Computed values

Q: What does PBEsol ΔSCF on r2SCAN+rVV10 geometries give for a surface Co atom (bonded to 9 Co, and to I of the adsorbate; level with the adsorbate-free surface's top heavy atom; one of 6 alike) beside reacted SiH2I2 (split into SiH (on Co), H (on Co) and 2 × I (on Co)) on bare Co(0001) (coverage 1.19 per nm²) (remark: its lab check passed, but had no case like this; other products may be lower; about the mean of a spin-split line)?
A: The binding energy offset of the cobalt 2p3/2 photoemission peak from the substrate's own peak is -0.17 eV.

Task: estimate the RPBE ΔSCF on r2SCAN+rVV10 geometries result for a surface Co atom (bonded to H and 7 Si; 0.5 Å below the adsorbate-free surface's top heavy atom) beside reacted SiH3(NMe2) (split into C2H8NSi (on Co and Si) and H (on Co and Si)) on bare CoSi2(111), ending in a Si-Co-Si trilayer (coverage 0.91 per nm²) (remark: its lab check passed, but had no case like this; other products may be lower).
Answer: binding energy offset of the cobalt 2p3/2 photoemission peak from the substrate's own peak -0.10 eV